DFT-PBEsol gives Ni12Sn3Bi in P4/mmm a bulk modulus B of 184 GPa.
r²SCAN+D3(BJ) gives LaCu2Sb2S2O4 in I4/mmm a DOS near E_F (about ±0.4 eV) of 0.347 states/eV per atom.
SevenNet-l3i5 (machine-learned potential) gives Ni12In2AlGa in I4/mmm a ΔH_f of -0.23 eV atom⁻¹.
DFT-HSE06 predicts that the (010) surface of In2PAs in Pmc21 (14.6 Å film) has a calculated minimum direct band gap of 1.293 eV.
DFT-r2SCAN gives a neutral arsenic-site vacancy (site 2 of 6) in In2GaAl3As6 in P3m1 (36-atom cell, chemical potentials of the pure elements) (remark: doubtful) a formation energy of 2.59 eV.
MACE-MPA-0 (machine-learned potential) predicts that an indium substitutional on molybdenum (site 1 of 2) in Mo2VSnS8 in P3m1 (1 out of 6) (remark: doubtful: it includes the strain energy of another functional's geometry) has an energy of substitution of 3.50 eV.
DFT-HSE06 gives an antimony substitutional on molybdenum (site 3 of 4) in TiMo7N8 in P-6m2 (dopant: Sb, 4.76%) a DOS near E_F (about ±0.4 eV) of 0.299 states/eV per atom.
OFR2 predicts that IrGeSe in P21 (remark: doubtful: it includes the strain energy of another functional's geometry) has a ΔH_f of -0.46 eV atom⁻¹.
DFT-HSE06 gives the (110) surface of Ti2MnIn in P4/mmm (8.5 Å film) an E_vac − E_F of 4.54 eV.
DFT-HSE06 gives the (100) surface of TlIn4I5 in Immm (7.2 Å film) a calculated minimum direct band gap of 1.830 eV.
EAM (force field) gives Mo6Co in I4/mmm a volume per atom of 15.2 A^3/atom.
DFT (LDA) gives ZrTi2Pd4Sb4 in I-42m (remark: doubtful: it includes the strain energy of another functional's geometry) a mixing energy relative to Zr3Pd4Sb4 and Ti3Pd4Sb4 in the I-42m structure of 10.21 meV per atom.